bare m-HfO2(-111) surface, N atom (in C2H6N; bonded to 2 C, and to Hf of the surface) of the adsorbed product of the step HfCp(NMe2)3 → Hf(C5H5)(NMe2)2* + NMe2*, coverage 0.76 per nm² by r²SCAN ΔSCF on r²SCAN+rVV10 geometries (remark: not checked against measurements; the product may have lower forms) → nitrogen 1s core-electron binding-energy shift relative to N bonded to 2 C and Hf in gaseous HfCp(NMe2)3, averaged over 3 such atoms -0.75 eV, initial-state term of the N 1s BE shift, ref. N bonded to 2 C and Hf in gaseous HfCp(NMe2)3 (average of 3 such atoms) 0.28 eV, screening contribution to the N 1s binding-energy shift relative to N bonded to 2 C and Hf in cyclopentadienyltris(dimethylamido)hafnium vapour, averaged over 3 such atoms -1.03 eV